transition-state theory on rev-vdW-DF2//r2SCAN+rVV10 run on bare W(110) surface, reaction pyridine → C5H4N* + H* (by C-H scission), 1.13 nm² supercell, gas pressure 10 Pa (remark: this method missed its lab check on sticking probabilities) finished: Arrhenius activation energy of the reaction from the adsorbed state (250 °C) = 0.61 eV, log10 of the rate constant of the reaction from the adsorbed state in s⁻¹ (250 °C) = 7.6, log10 of the reverse rate constant in s⁻¹ (250 °C) = 4.6, log10 of the reaction probability per collision (250 °C) = 0.0
harmonic transition-state theory on rev-vdW-DF2 run on HCOOH* → HCOO* + H* on ethylbenzene-precovered Ru(0001) (1.3 molecules/nm²), 1.59 nm² cell, PhEt: ethylbenzene (remark: this method missed its lab check on clean surfaces' barriers) finished: log10 of the forward rate constant in s⁻¹ (200 °C) = 12.3, log10 of the forward rate constant in s⁻¹ (300 °C) = 12.4, log10 of the forward rate constant in s⁻¹ (400 °C) = 12.5, log10 of the backward rate constant in s⁻¹ (300 °C, per site at unit coverages) = 1.6
PBEsol on HSE06 geometries run on rutile TiO2 (space group P4_2/mnm, #136), hydrogen interstitial next to the hydrogen interstitial, charge +1, spin 1/2, about C1 symmetry, nucleus: Ti with 6 O at 1.87 to 2.03 Å, 2.87 Å from the atom with the most spin (remark: hardly checked against measurements for such a metal; this charge is never the stable one; much of the isotropic part may be the PAW potential's error; the orbital term is left out, and may be large) finished: isotropic ⁴⁷Ti hyperfine coupling a = 3.48 MHz
rev-vdW-DF2//PBE0-D3(BJ) run on gas-phase reaction Zr(CH3O)(MeCp)2(CH3) → Zr(CH3O)(MeCp)2 + CH3 (remark: not checked against measurements) finished: reaction enthalpy at 298 K = 246.9 kJ/mol